DFT results

crystal	symmetry	theory	remark	magnetic moment [Bohr magnetons per atom]
Rb2Au3TlAs2	R-3m	r²SCAN+rVV10	-	0.00
Li1 P2 Rb2 Y1	P-4m2, tetragonal	DFT-r2SCAN	-	0.00
B4 Mn1	Immm, orthorhombic	DFT-r2SCAN	-	0.00
CaZnSn	P63mc	DFT-r2SCAN	-	0.00
NaGd2F7	P21	DFT-PBE	-	0.00
Bi2HBO5	Cm	DFT-r2SCAN	-	0.00
Na2 Tl1 Y1	Fm-3m, cubic	DFT-r2SCAN	-	0.00
As4 Cu1 Fe3 K2	Ima2, orthorhombic	r²SCAN+rVV10	-	0.00
Cd1 Cs1 Se3 Sm1	Cmcm, orthorhombic	DFT-PBE	4f moments left out	0.00
Ni2TeO6	P42/mnm	DFT-r2SCAN	-	0.00
MgCoCl4	P2/m	r²SCAN+U	-	0.00
Ir3 Os6 Ta1	P2_1/m, monoclinic	DFT-r2SCAN	-	0.00
Pb1 Te2 Tl2	R3m, rhombohedral	r²SCAN+rVV10	-	0.00
Mg1 O4 Sc2	Imma, orthorhombic	DFT-PBE	-	0.00
Ga2 Lu1 Ni1	Cmcm, orthorhombic	DFT-r2SCAN	-	0.00
Ca1 Cu4 Mg1 O8	I-4, tetragonal	DFT-PBEsol	-	0.00
Be1 Mn1 Sb1	R3m, rhombohedral	DFT-r2SCAN	-	0.00
Cs2 F6 Hf1	R-3, rhombohedral	DFT (LDA)	-	0.00
K2CoPdF6	P4/mbm	r²SCAN+U	-	0.00
Ac1 I1 Te1	P4/nmm, tetragonal	r²SCAN+rVV10	-	0.00
Ca1 Co1 F6	R-3, rhombohedral	DFT-r2SCAN	-	0.12
Li1 Lu1 Rb2 Sb2	Ibam, orthorhombic	DFT-r2SCAN	-	0.00
RbNiWCl6	P-6m2	r²SCAN+U+rVV10	-	0.00
Ba4 Hg5 In3	Pm, monoclinic	DFT-r2SCAN	-	0.00
Fr2TlBr5	P4/mmm	r²SCAN+rVV10	-	0.00
Na5 Te3	I4/m, tetragonal	DFT-r2SCAN	-	0.00
Mg7 Ru1 Tb2	P4/mmm, tetragonal	DFT-r2SCAN	4f moments left out	0.00
TiVBr6	C2	r²SCAN+U+rVV10	the magnetic order is undecided	0.38
Au1 Bi3 Ca5	P6_3/mcm, hexagonal	DFT-r2SCAN	-	0.00
Hf3Ni2CuGa3	P-62m	DFT-r2SCAN	-	0.00
Ba1 Br6 Mg2	P-31m, trigonal	r²SCAN+rVV10	-	0.00
Cl6 Cr1 Mn1 Na1	R3, rhombohedral	DFT-PBE	-	0.22